Computed values

Formula, Space group, Method, High-frequency relative permittivity, Ionic dielectric constant ε_ion, Refractive index (RI), Refractive index anisotropy (Δn), Normal-incidence reflectivity from ε_∞, Electronic contribution to the polarizability [Å³ per formula unit]
Dy2Ru2O7, Fd-3m, PBEsol+U, 7.23, 12.7, 2.69, 0.000, 0.210, 20.8
MoScSr2O6, P21/c, r2SCAN+U and HSE06, 4.85, 27.7, 2.20, 0.065, 0.141, 17.3